Simulation summary

InGaAl2S6 (space group Cm) was studied in DFT-r2SCAN (remark: doubtful: it includes the strain energy of another functional's geometry), where its ΔH_mix relative to GaAlS₃ (Cm) and InAlS₃ (Cm) equals -27.93 meV/atom.